## elementary step CH$_2$CH* → CH$_2$* + CH* over Mo/Si-terminated MoSi$_2$(110) (tetragonal phase)
harmonic transition-state theory on r2SCAN+rVV10//rev-vdW-DF2 results
remark: the same calculation in rev-vdW-DF2 missed its lab check on barriers
log10 of the forward rate constant in s⁻¹ (200 °C): 4.9
log10 of the forward rate constant in s⁻¹ (300 °C): 6.3
log10 of the forward rate constant in s⁻¹ (400 °C): 7.2
log10 of the backward rate constant in s⁻¹ (300 °C, per site at unit coverages): -2.8